ωB97X-D3(BJ) gives gaseous SeCl3 (name: selenium trichloride) a shortest Se-Cl distance (center to ligand) of 2.121 Å, a longest Se-Cl distance (center to ligand) of 2.268 Å, a smallest Cl-Se-Cl angle of 94 degrees and a largest Cl-Se-Cl angle of 146 degrees.